| Compound | Space group | System | Method | Remark | Result |
|---|---|---|---|---|---|
| C$_{16}$H$_6$Cl$_2$N$_4$ | P2$_1$/c | - | HSE06+D3(BJ) | doubtful | m$_h$* (harmonic average over directions) 3.896 m_e |
| Cd$_4$GeSiO$_8$ | P2/m | - | GGA-PBEsol | - | m$_h$* (harmonic average over directions) 2.194 m_e |
| Cs2GeClBr5 | I4mm | - | HSE | doubtful | m$_h$* (harmonic average over directions) 1.414 m_e |
| RaAg$_2$SiS$_4$ | I222 | on the lattice of RaAg2SiSe4 | r²SCAN | - | m$_h$* (harmonic average over directions) 0.560 m_e |
| lanthanum orthoniobate (LaNbO$_4$) | I4$_1$/amd | - | WC | doubtful | m$_h$* (harmonic average over directions) 1.579 m_e |
| CdSr$_2$MnO$_5$ | Immm | - | GGA-PBEsol | not the ground state; doubtful: the gap is so narrow that the bands may be inverted | m$_h$* (harmonic average over directions) 2.398 m_e |
| C$_6$H$_3$Cl$_3$ | C2/c | at 2 GPa | DFT-LDA | - | m$_h$* (harmonic average over directions) 1.583 m_e |
| Cd$_4$Te$_3$Se | P$\bar{4}$3m | -0.8% biaxial strain in the (001) plane | GGA-PBEsol | - | m$_h$* (harmonic average over directions) 0.134 m_e; elastic strain energy 0.622 meV per atom; mean in-plane normal stress in the tension-positive convention -0.345 GPa |
| Cd$_5$PbS$_3$Se$_3$ | P3m1 | - | GGA-PBEsol | - | m$_h$* (harmonic average over directions) 0.389 m_e |
| Zr$_2$TiS$_6$ | P$\bar{3}$1c | - | vdW-DF3-opt1 | - | m$_h$* (harmonic average over directions) 0.655 m_e |
| Sn$_2$GeS$_6$ | R$\bar{3}$ | - | rev-vdW-DF2 | - | m$_h$* (harmonic average over directions) 0.998 m_e |
| C$_6$H$_5$ClN$_2$ | P$\bar{1}$ | - | HISS | doubtful | m$_h$* (harmonic average over directions) 3.290 m_e |
| CCl$_2$F$_3$I | Cmce | +2.4% uniaxial strain along [001] | rVV10 | - | m$_h$* (harmonic average over directions) 1.298 m_e; elastic strain energy 0.517 meV per atom; longitudinal stress in uniaxial tension (+) or compression (−) 0.370 GPa |
| C$_6$H$_4$ClNO | P2$_1$ | at 0.5 GPa | r²SCAN+D4 | doubtful | m$_h$* (harmonic average over directions) 6.487 m_e |
| In$_5$AlP$_5$Sb | Pmm2 | - | GLLB-SC | doubtful | m$_h$* (harmonic average over directions) 0.379 m_e |
| InAl$_2$Sb$_3$ | Imm2 | +0.75% shear strain between [010] and [100] | r²SCAN | - | m$_h$* (harmonic average over directions) 0.171 m_e; elastic strain energy 0.109 meV per atom; shearing stress (τ) 0.149 GPa |
| Cd$_2$Be$_3$Te$_5$ | I$\bar{4}$m2 | - | GGA-PBEsol | - | m$_h$* (harmonic average over directions) 0.258 m_e; Hill-averaged shear modulus G$_H$ 24.91 GPa; VRH Young's modulus 64.39 GPa; elastic stiffness constant C$_{11}$ 87.96 GPa; elastic stiffness constant C$_{12}$ 23.29 GPa |
| La$_2$CCl$_2$ | P$\bar{3}$m1 | - | DFT-LDA | - | m$_h$* (harmonic average over directions) 1.974 m_e |
| C$_{10}$H$_7$F$_2$NO$_3$S | P$\bar{1}$ | - | r²SCAN+D3(BJ) | doubtful | m$_h$* (harmonic average over directions) 4.143 m_e |
| MgCd$_3$SeTe$_3$ | P3m1 | - | DFT-LDA | - | m$_h$* (harmonic average over directions) 0.197 m_e |
| C8H6I2N2 | Pca21 | - | r²SCAN+rVV10 | - | m$_h$* (harmonic average over directions) 2.383 m_e |
| Al6N5Sb | R3 | - | WC | doubtful | m$_h$* (harmonic average over directions) 0.684 m_e |
| InSeS | C2/m | - | vdW-DF2 | - | m$_h$* (harmonic average over directions) 0.456 m_e; Hill-averaged shear modulus G$_H$ 17.20 GPa; VRH Young's modulus 44.04 GPa; Hill-averaged Poisson ratio 0.280 |
| Cs$_2$Hg$_2$Br$_2$I$_3$Cl | Pm | -1.6% uniaxial strain along [001] | SOGGA | doubtful | m$_h$* (harmonic average over directions) 2.118 m_e |
| Cu$_2$ZnHfSe$_3$Te | Cm | - | GGA-PBEsol | - | m$_h$* (harmonic average over directions) 0.203 m_e |
| Ge$_2$Bi$_2$Se$_5$ | - | two-dimensional crystal, +1% biaxial strain in its plane | DFT-LDA | - | m$_h$* (harmonic average over directions) 0.723 m_e; elastic strain energy 1.433 meV per atom; mean normal membrane stress (tension positive) 1.587 N/m |
| BeCuGaSe3 | Cc | +0.5% biaxial strain in the (001) plane | GLLB-SC | - | m$_h$* (harmonic average over directions) 0.409 m_e |
| Al$_4$As$_3$Sb | R3m | -1% uniaxial strain along [0001] | N12 | - | m$_h$* (harmonic average over directions) 0.260 m_e; elastic strain energy 0.941 meV per atom; longitudinal stress in uniaxial tension (+) or compression (−) -1.219 GPa |
| C2HCl5 | Pnma | +1.6% uniaxial strain along [001] | rVV10 | - | m$_h$* (harmonic average over directions) 3.202 m_e; elastic strain energy 0.122 meV per atom; longitudinal stress in uniaxial tension (+) or compression (−) 0.138 GPa |
| post-perovskite magnesium metagermanate | Cmcm | +0.5% biaxial strain in the (001) plane | LAK | - | m$_h$* (harmonic average over directions) 1.603 m_e; elastic strain energy 0.467 meV per atom; mean in-plane normal stress in the tension-positive convention 2.148 GPa |
| double perovskite strontium nickel tungstate | I4/m | +2% uniaxial strain along [001] | mBJ | doubtful | m$_h$* (harmonic average over directions) 0.818 m_e |
| GeBi$_4$Se$_7$ | P$\bar{3}$m1 | - | TASK | - | m$_h$* (harmonic average over directions) 0.283 m_e |